Calculated properties

When an O vacancy near the interface of amorphous Al2O3 on bixbyite In2O3(001) (1.9 Å into the amorphous Al2O3 from interface 2, total charge +1, reaction: H in the O vacancy → the vacancy + H on a nearby anion) is calculated with r2SCAN + harmonic transition-state theory (remark: one path at one site in one model; only H's modes are counted; no tunnelling; not checked against measurements), the kinetic isotope effect on the forward rate, hydrogen over deuterium (at 125 °C) is 2.3 and the kinetic isotope effect on the forward rate, hydrogen over deuterium (at 400 °C) is 1.8.

We ran r2SCAN + harmonic transition-state theory on regular Hf-O bond near the a-HfO$_2$/a-In$_2$O$_3$ interface (1.5 Å into the amorphous HfO2 from interface 2, total charge 0, reaction: among the atoms of Hf-O + H2, a step that breaks In-O, In-O, In-O, In-O, In-O, O-Hf and H-H and forms In-O, In-O, In-O, In-O, In-O, In-O, In-O, O-H and O-H) (remark: one path at one site in one model; a more direct path may be much lower; an end point may not be fully relaxed; may include a change elsewhere in the stack; more than one step, with one saddle converged; only H's modes are counted; no tunnelling; not checked against measurements) and found that its kinetic isotope effect on the forward rate, hydrogen over deuterium (at 125 °C) is 1.6 and its kinetic isotope effect on the forward rate, hydrogen over deuterium (at 400 °C) is 1.6.

We ran r2SCAN + harmonic transition-state theory on near-interface oxygen vacancy in a-HfO$_2$/a-SiO$_2$ (5.5 Å into the amorphous HfO2 from interface 1, total charge +1, reaction: H in the O vacancy → the vacancy + H on a nearby anion) (remark: one path at one site in one model; only H's modes are counted; no tunnelling; not checked against measurements) and found that its kinetic isotope effect on the forward rate, hydrogen over deuterium (at 125 °C) is 1.7 and its kinetic isotope effect on the forward rate, hydrogen over deuterium (at 400 °C) is 1.5.

When a near-interfacial In DB backed by one O and two P in the HfO$_2$/InP(001) heterostructure (In-terminated substrate) (0.9 Å into the InP from interface 2, the lower cation-terminated (001) face of InP against HfO2, total charge 0, reaction: In• + H2 → In-H + H) is calculated with r2SCAN + harmonic transition-state theory (remark: one path at one site in one model; the released atom ends up bonded, not free; only H's modes are counted; no tunnelling; not checked against measurements), the kinetic isotope effect on the forward rate, hydrogen over deuterium (at 125 °C) is 5.0, the kinetic isotope effect on the forward rate, hydrogen over deuterium (at 400 °C) is 3.0, the kinetic isotope effect on the reverse rate, hydrogen over deuterium (at 125 °C) is 2.8 and the kinetic isotope effect on the reverse rate, hydrogen over deuterium (at 400 °C) is 1.9.